Calculated properties

Diffusion of interstitial Ru in hexagonal vanadium aluminium carbide (V₂AlC) (space group P6₃/mmc, No. 194) was studied in r2SCAN meta-GGA (remark: not checked against measurements), where its migration barrier within the (001) plane equals 0.42 eV, its Em (3D), upper bound equals 6.32 eV and its highest saddle-point energy along the Ru diffusion path relative to bulk Ru equals 3.38 eV. Within LC-ωPBE-D3(BJ)/SMD//B3LYP-D4, aqueous-phase scission of the germanium–silicon bond in Ge(OH)₂F-SiH₃ (a molecular model for SiGe) by HF (3 additional explicit water molecules, 1 M etchant, direct pathway without an adduct, not the lowest path found) (remark: this method missed its lab check; ωB97M-V's barriers for Ge and SiGe are far above those from measured etch rates) is found to have an effective activation Gibbs energy at 25 °C (maximum rise above the lowest preceding minimum, reactants included) of 201.4 kJ mol⁻¹. A hydroxyl's O at interstitial H (charge -1; with two electrons trapped on metals) in amorphous indium gallium zinc oxide with an atomic ratio of In:Ga:Zn = 2:3:1 was studied in r2SCAN ΔSCF (remark: a learned potential made the glass; without the cell's charged background, about 0.2 eV higher per unit of positive charge; some sites may ionize in a larger cell; some sites include a lasting rearrangement of the glass; most sites are probably less stable than at charge +1), where its O 1s BE shift vs. the defect-free film's O mean (average of 8 sites) equals 0.73 eV, its O 1s core-level binding energy shift relative to the O average in the defect-free film (minimum over 8 sites) equals 0.34 eV and its O 1s core-level binding energy shift relative to the O average in the defect-free film (maximum over 8 sites) equals 1.26 eV. The reaction MoCl5 → MoCl4* + Cl* at a full inhibitor layer of butylsilane (bound by SiH3(nBu) + H* → SiC4H11* + H2; 2.7 per nm²) on amorphous Al₂O₃ surface with an OH density of 7.2 nm⁻² (supercell area of 1.11 nm²) was studied in HSE06-D3(BJ)//r2SCAN+rVV10 (remark: not checked against measurements; an unconfirmed saddle; one patch of a glass that a learned potential made; the slab has a lower form), where its TS energy relative to separated reactants equals -0.25 eV, its barrier height measured from the adsorbed state equals 1.02 eV and its ETS(inhibited) − ETS(uninhibited), each at its best site equals 1.71 eV. Within ωB97M-V//ωB97X-D3(BJ), the SH⁺ + H + 2e⁻ channel in electron ionization of gaseous H₂S (remark: not checked against measurements) is found to have a 0 K thermochemical threshold energy of 14.25 eV. Within r2SCAN meta-GGA, annealed fcc Ir(110) surface with 8.0 randomly deposited O atoms per nm² (mean value from 2 model surfaces, 125 Å² per periodic surface cell) is found to have a mean length of the Ir–O bonds joining the added atoms to the substrate of 1.90 angstrom. An O atom (bonded to 4 Zn; 3.67 Å from the defect) at an O vacancy (charge +2; the missing O was bonded to 1 In, 1 Ga and 1 Zn; nearest metals Ga at 1.9 Å, In at 2.1 Å, Zn at 2.3 Å, Zn at 3.2 Å and Zn at 3.3 Å) in amorphous indium gallium zinc oxide with an atomic ratio of In:Ga:Zn = 1:1:4 was studied in r2SCAN meta-GGA (remark: not checked against measurements; a learned potential made the glass; includes a lasting rearrangement of the glass; without the cell's charged background, about 0.2 eV higher per unit of positive charge; with the core hole its sign may differ), where its O 1s binding energy shift in the initial-state approximation, relative to the O mean in the pristine film equals -0.21 eV and its O 1s binding energy shift in the initial-state approximation, relative to the same atom without the defect equals -0.28 eV. Within r2SCAN+rVV10, tetragonal (P42/nmc) HfO2 with Al on 6.25% of the cation sites and V on 6.25% of the cation sites (stress-free, one quasi-random Hf28Al2V2O64 cell) (remark: this method missed its lab check; the tetragonal cell is distorted, and is tetragonal only on average) is found to have an orientationally averaged static dielectric constant, clamped cell of 30.4, a lowest principal static dielectric constant at constant strain of 19.1, an intermediate principal low-frequency dielectric constant at constant strain, ionic plus electronic of 34.6 and a highest principal static relative permittivity at constant strain of 37.5.